wurtzite aluminum nitride, defect pair of C at the N position and Ga at the Al position (C$_{\mathrm{N}}$–Ga$_{\mathrm{Al}}$), charge 0, spin 1/2, about C1 symmetry, nucleus: N with 4 Al at 1.89 to 1.91 Å, 3.02 Å from the atom with the most spin | PBEsol on HSE06 geometries | isotropic ¹⁴N hyperfine coupling a: 3.03 MHz | axial ¹⁴N hyperfine coupling b (A∥ = a + 2b): 2.52 MHz | quadrupole coupling eQVzz/h of ¹⁴N: -0.18 MHz | net spin on the atom (in its Voronoi cell): 0.048 electrons